First-principles data

PbCl2-type BaF₂ | DFT (r2SCAN) | ρ 5.43 g/cm3 | energy relative to competing phases 20 meV atom⁻¹ | energy of cohesion 5.43 eV/atom [observed: density 5.409 g/cm³ (orthorhombic); BaF2 (Fm-3m): cohesive energy 5.301 eV per atom]
Mn₂Si (space group P6₃/mmc) | DFT (r2SCAN) | net magnetic moment μ 2.0 μB per atom
BiIrSe (space group Pbca) | r²SCAN+rVV10 | formation energy from the elements -0.3 eV/atom
BaCuSi (space group P2₁3) | r²SCAN+rVV10 | ρ 5.33 g/cm3 | energy relative to competing phases 21 meV atom⁻¹ | energy of cohesion 4.09 eV/atom | electronic density of states at the Fermi level N(EF) 0.45 per eV per atom
ZrNbC₂ (space group I4₁/amd), hydrogen at an interstitial site | DFT (r2SCAN) (remark: in a cell of 16 atoms) | binding energy of a single interstitial H atom -1.29 eV | ΔV on adding one H atom 3.2 Å3
Ti₂FeCo (331) (space group Fm-3m) | DFT (r2SCAN) | surface energy 2.6 J/m^2
TiBe₂C₂ (space group P-3m1) | DFT (r2SCAN) | volume per atom 8 Å³ per atom
ordered AcAs₀.₅P₀.₅ (space group R-3m) | a fit to the RPA's screening (on r²SCAN's bands) | inverse range of the dielectric screening 1.23 Å⁻¹
Ta18Nb8HgBi4 (space group P4/mmm) | DFT (r2SCAN) | percentage area of the main crystallographic form in the equilibrium habit 89 % | degree of flatness of the equilibrium particle shape 14.90 | elongation of the Wulff polyhedron 1 | Wulff crystal sphericity 0.35
HfZr₂Si (001) (space group P4₂/n) | DFT (r2SCAN) | vacuum work function 3.8 eV
Sc₂Ta₂W₃Re₂ (space group I4/mmm) | DFT (r2SCAN) | net magnetic moment μ 0.0 μB per atom
KCo3Al6P2 (space group P4mm), no spin | DFT (r2SCAN) | formation energy from the elements -0.5 eV/atom
SrV₂F₁₂ (space group C2/c), no spin | r²SCAN+U+rVV10 | formation energy from the elements -3.1 eV/atom
NaGdRu3Si2As (space group P4/nmm) | DFT (r2SCAN) | volume per atom 18 Å³ per atom
NaCa(BF4)(SO4) (space group I-4m2) | r²SCAN+rVV10 | shear modulus 24 GPa | elastic modulus (E) 64 GPa
Al6AsP5 (space group P31m) | DD-r²SCANH with spin-orbit coupling | theoretical Eg 2.9 eV
CuHgBe₂GaTe₅ (space group C2), hydrogen at an interstitial site | the study of a defect (r²SCAN+rVV10, against HSE06's band edges) | defect formation energy at mid-gap under the most favorable growth conditions 1.75 eV
DyBO₃ (space group R-3c) | DFT (r2SCAN) | volume per atom 12 Å³ per atom
Ba₇Mg₂Nb₆O₂₄ (space group R-3m) | hybrid DFT (HSE06) | volume per atom 14 Å³ per atom
LiV3O4 (space group Cmmm) | DFT (r2SCAN) | shear modulus 100 GPa | elastic modulus (E) 252 GPa
ErCl₂ (space group P6₃/mmc) | vdW-DF-cx | sliding barrier ΔE_slide 0.71 meV/Å² | interlayer sliding barrier (at the harder gap if there are two) 0.71 meV/Å²
FeSi-type ReSi | DFT (r2SCAN) | average vacancy-set energy 1.51 eV
Sc₂Te₃ (space group C2/m) | r²SCAN+rVV10 | shear modulus 21 GPa | elastic modulus (E) 53 GPa
MgZnSnO₄ (space group Imma) | DFT (r2SCAN) | net magnetic moment μ 0.0 μB per atom
Ti4N5 (space group Fmmm) | DFT (r2SCAN) | ρ 4.63 g/cm3 | energy relative to competing phases 45 meV atom⁻¹ | energy of cohesion 6.47 eV/atom | electronic density of states at the Fermi level N(EF) 0.24 per eV per atom
Co₇NiGe₁₆ (111) (space group Fm-3m), slab: large | DFT (r2SCAN) | E_ads(F) from r2SCAN -0.22 eV
BiFeO4 (space group Cmmm) | r²SCAN+U | shear modulus 81 GPa | elastic modulus (E) 211 GPa
BaTi₃O₇ (space group P-1) | DFT (r2SCAN) | volume per atom 13 Å³ per atom
Li₂FeSiO₄ (space group Pmn2₁) | r²SCAN+U | formation energy from the elements -2.5 eV/atom
ordered Hf₀.₄Zr₀.₆Ge (space group R-3m) | DFT (PBEsol) | ρ 8.41 g/cm3 | energy relative to competing phases 98 meV atom⁻¹ | electronic density of states at the Fermi level N(EF) 0.22 per eV per atom
MgRhIr₂O₈ (010) (space group Immm) | DFT (r2SCAN) | vacuum work function 6.4 eV
Ba3Nb2VO9 (space group P63mc) | DFT (r2SCAN) | bulk modulus 137 GPa